Compound  Space group  System  Functional  Remark  Result
CdNiF4  -  (010) thin film, t_film ≈ 10 Å, surface ∥ parent {110}_tet  r2SCAN  -  largest spin moment on one atom 1.755 μB
BaSc2Se4O12  P-1  neutral point defect Se(i), 38-atom host supercell, chemical potentials taken from the elemental phases  AM05  doubtful: it includes the strain energy of another functional's geometry  defect formation energy 2.40 eV
GaSF  -  point defect Br(S) in a sheet, substitution level 1/12  r2SCAN  -  lattice constant a 3.693 Å; height between the outermost atoms 2.768 Å; mean distance from the doped site to its 3 nearest neighbours 2.625 Å; change in area per atom 3.518 %
HfNb2Si2  P4/mbm  (1 0 0)-oriented surface, 6.8 Å thin film  LDA  -  density of states within about 0.2 eV of the Fermi level 1.078 states/eV per atom
Ti4SnC2Se  P-6m2  -  PET-OMat-S (machine-learned potential)  -  energy of formation -0.92 eV per atom
MgLa2MnO6  R-3  (11-20) surface, 8.2 Å film  HISS  doubtful: the result may have an error that comes from the set-up or the analysis  largest spin moment on one atom 2.713 μB
MnRu4FeGa2  P4/mmm  point defect Si(Ga) (site 1 of 2), substitution level 1/8  PBEsol  -  density of states within about 0.4 eV of the Fermi level 0.667 states/eV per atom; net spin moment of the cell 21.64 μB; largest spin moment on one atom 2.689 μB
K3In2Br5  I4/mmm  (1 1 0)-oriented surface, 13.0 Å thin film  HSEsol  -  theoretical band gap 3.13 eV
RuRhZnSn  F-43m  -  r2SCAN  -  density of states within about 0.4 eV of the Fermi level 0.321 states/eV per atom
BaZrAs2O8  C2/m  point defect Y(Ba), substitution level 1/4  r2SCAN+D3(BJ)-ATM  doubtful: it includes the strain energy of another functional's geometry  substitution energy 1.75 eV
HfZr2MoC4  C2/m  (0 1 0)-oriented surface, 8.1 Å thin film  HSE12  -  theoretical band gap 0.00 eV
Cs2PdBi2  Cmcm  (0 1 0)-oriented surface, 7.6 Å thin film  r2SCAN  -  ionization potential 2.46 eV